Calculated properties

Q: What does PBEsol give for ScAuGe [P63mc] (+1% uniaxial strain along [11-20])?
A: The mean transverse strain is -0.347 %.

Task: estimate the r2SCAN result for AlBP2 [#156] (+2% uniaxial strain along [11-20]).
Answer: mean transverse strain -0.327 %

Q: What does HSE06 give for chalcopyrite CdGeP2 [I-42d] (-0.5% uniaxial strain along [001])?
A: The mean transverse strain is 0.174 %.

Q: What does r2SCAN give for ordered In0.25Ga0.5Al0.25Sb [#82] (+2% uniaxial strain along [110])?
A: The mean transverse strain is -0.488 %.

Task: estimate the r2SCAN result for InGa2N3 [#119] (+1.5% uniaxial strain along [001]).
Answer: mean transverse strain -0.548 %

Task: estimate the rev-vdW-DF2 result for rhombohedral tungsten disulfide (-1.2% uniaxial strain along [1-100]).
Answer: mean transverse strain 0.274 %

Task: estimate the r2SCAN result for ordered In0.5Ga2.5BSb4 [#160] (-1% uniaxial strain along [11-20]).
Answer: mean transverse strain 0.217 %

Task: estimate the r2SCAN result for Na3WO3F3 [#146] (+1.2% uniaxial strain along [0001]).
Answer: mean transverse strain -0.284 %

Q: What does HSE06 give for lithium indium telluride (LiInTe2) [#164] (-1.5% uniaxial strain along [11-20])?
A: The mean transverse strain is 0.455 %.

Q: What does r2SCAN give for SrMg2Sn2 [#139] (+2.4% uniaxial strain along [110])?
A: The mean transverse strain is -0.690 %.

Q: What does HSE06 give for Si3Ge2Sn [#156] (-0.8% uniaxial strain along [0001])?
A: The mean transverse strain is 0.131 %.

Q: What does r2SCAN give for BaMgAl [I4/mmm] (+1% uniaxial strain along [110])?
A: The mean transverse strain is -0.247 %.

Task: estimate the r2SCAN result for β-silicon nitride (-1% uniaxial strain along [0001]).
Answer: mean transverse strain 0.178 %

Q: What does r2SCAN give for ordered In0.6Al0.4Sb0.4As0.6 [#160] (-2% uniaxial strain along [1-100])?
A: The mean transverse strain is 0.565 %.

Q: What does r2SCAN give for CuAu-type In0.5Ga0.5As (+2% uniaxial strain along [001])?
A: The mean transverse strain is -0.642 %.

Q: What does r2SCAN give for GeSi4C4Sn [I-4] (+1.5% uniaxial strain along [001])?
A: The mean transverse strain is -0.389 %.

Q: What does r2SCAN give for ecandrewsite (zinc metatitanate) (+2.25% uniaxial strain along [0001])?
A: The mean transverse strain is -0.475 %.

Q: What does r2SCAN give for WAl5 [R32] (+1.2% uniaxial strain along [1-100])?
A: The mean transverse strain is -0.258 %.

Q: What does r2SCAN give for BaMg5P4 [#164] (+1.5% uniaxial strain along [1-100])?
A: The mean transverse strain is -0.446 %.

Q: What does r2SCAN+rVV10 give for Ge2As2Te5 [P-3m1] (-1.5% uniaxial strain along [11-20])?
A: The mean transverse strain is 0.449 %.

Q: What does r2SCAN give for Mg4Mn4Si3Ge [I4mm] (+1% uniaxial strain along [110]) (remark: not the ground state; doubtful: the cells may be in different spin or electronic states, so their differences needn't come from the stated change)?
A: The mean transverse strain is 1.284 %.

Task: estimate the r2SCAN result for CdIn2SnO6 [#146] (-1.5% uniaxial strain along [1-100]).
Answer: mean transverse strain 0.557 %

Q: What does r2SCAN give for ScAuAg [#107] (+1% uniaxial strain along [110])?
A: The mean transverse strain is -0.195 %.

Q: What does r2SCAN give for InGaAlAs3 [#156] (-3% uniaxial strain along [0001])?
A: The mean transverse strain is 0.680 %.

Task: estimate the HSE06 result for ordered In0.5Ga0.5As0.5P0.5 [#115] (-0.75% uniaxial strain along [001]).
Answer: mean transverse strain 0.250 %

Task: estimate the PBEsol result for BaAg2Br8 [#97] (+1% uniaxial strain along [110]).
Answer: mean transverse strain -0.289 %

Task: estimate the r2SCAN result for RaSrSTe [#160] (+3% uniaxial strain along [0001]).
Answer: mean transverse strain -0.897 %

Q: What does PBEsol give for ordered Sc0.5In0.25Al0.25N [#166] (+2% uniaxial strain along [0001])?
A: The mean transverse strain is -0.351 %.

Q: What does r2SCAN give for GeS2 [I-42d] (-2.4% uniaxial strain along [110])?
A: The mean transverse strain is 0.574 %.

Task: estimate the r2SCAN result for Be2Hg2ZnS5 [I-4m2] (-2.4% uniaxial strain along [110]).
Answer: mean transverse strain 0.858 %

Task: estimate the r2SCAN result for ordered Mg0.5Cd0.5S [#156] (-1% uniaxial strain along [1-100]).
Answer: mean transverse strain 0.355 %

Task: estimate the HSE06 result for Cs2RbTlCl4 [#139] (-1% uniaxial strain along [001]).
Answer: mean transverse strain 0.153 %